{"compound": "Au3Ag3Ge10P12", "space_group": "#5", "system": "(12-1) surface plane", "method": "r²SCAN+rVV10", "remark": "may be polar", "γ_surf [J/m^2]": 1.03}
{"compound": "dihafnium nitride", "space_group": "#166", "method": "rev-vdW-DF2", "crystal density [g/cm³]": 13.34, "energy above the lowest-energy combination of other phases [meV per atom]": 81, "density of states at the Fermi energy [per eV per atom]": 0.76}